MnMgGe in P4/nmm, (001)-oriented surface by DFT-r2SCAN (remark: on (001), N next to Mg, H to Ge) -> r²SCAN barrier height ΔE‡ for dissociating adsorbed NH$_3$ 1.35 eV, r²SCAN barrier height E$_b$ for dissociative chemisorption of gaseous NH$_3$ 0.32 eV, dissociative chemisorption energy of NH$_3$ with fragments on neighbouring sites at the r²SCAN level 0.24 eV, TS energy for NH$_3$ bond scission calculated with the r2SCAN meta-GGA 0.324 eV
Pb$_5$HgTh$_2$ in Pbam, (201)-oriented surface by DFT-r2SCAN (remark: on (201), N next to Th, H to Pb and Th) -> r²SCAN barrier height ΔE‡ for dissociating adsorbed NH$_3$ 1.30 eV, r²SCAN barrier height E$_b$ for dissociative chemisorption of gaseous NH$_3$ 0.15 eV, dissociative chemisorption energy of NH$_3$ with fragments on neighbouring sites at the r²SCAN level -0.38 eV, TS energy for NH$_3$ bond scission calculated with the r2SCAN meta-GGA 0.148 eV
Zr$_5$Si$_2$As$_2$ in Cmce, (100)-oriented surface by DFT-r2SCAN (remark: on (100), N next to Zr, H to As and Zr) -> r²SCAN barrier height ΔE‡ for dissociating adsorbed NH$_3$ 1.01 eV, r²SCAN barrier height E$_b$ for dissociative chemisorption of gaseous NH$_3$ 0.03 eV, TS energy for NH$_3$ bond scission calculated with the r2SCAN meta-GGA 0.027 eV
Hf3CN2 in Immm, (010) surface by DFT-r2SCAN (remark: on (010), N next to Hf, H to C and Hf) -> r²SCAN barrier height ΔE‡ for dissociating adsorbed NH$_3$ 0.81 eV, TS energy for NH$_3$ bond scission calculated with the r2SCAN meta-GGA -0.046 eV
Mn2Al5 in P63/mmc, (0001) surface by DFT-r2SCAN (remark: on the first side of (0001), N next to Al, H to Al and Mn) -> r²SCAN barrier height ΔE‡ for dissociating adsorbed NH$_3$ 0.88 eV, TS energy for NH$_3$ bond scission calculated with the r2SCAN meta-GGA -0.2 eV
Cu$_4$Zr$_3$Ge$_2$ in P$\bar{6}$2m, (11$\bar{2}$0)-oriented surface by DFT-r2SCAN (remark: on the Zr2Cu side of (11−20), N next to Zr, H to Cu and Zr) -> r²SCAN barrier height ΔE‡ for dissociating adsorbed NH$_3$ 0.64 eV, dissociative chemisorption energy of NH$_3$ with fragments on neighbouring sites at the r²SCAN level -2.05 eV, TS energy for NH$_3$ bond scission calculated with the r2SCAN meta-GGA -0.627 eV
TiAsTe in Immm, (011)-oriented surface by DFT-r2SCAN (remark: on (011), N next to Ti, H to As) -> r²SCAN barrier height ΔE‡ for dissociating adsorbed NH$_3$ 2.07 eV, r²SCAN barrier height E$_b$ for dissociative chemisorption of gaseous NH$_3$ 1.32 eV, TS energy for NH$_3$ bond scission calculated with the r2SCAN meta-GGA 1.316 eV
Sc3SiTe2 in C2/m, (131) surface by DFT-r2SCAN (remark: on (131), N next to Sc, H to Sc and Si) -> r²SCAN barrier height ΔE‡ for dissociating adsorbed NH$_3$ 1.11 eV, dissociative chemisorption energy of NH$_3$ with fragments on neighbouring sites at the r²SCAN level -0.61 eV, TS energy for NH$_3$ bond scission calculated with the r2SCAN meta-GGA -0.013 eV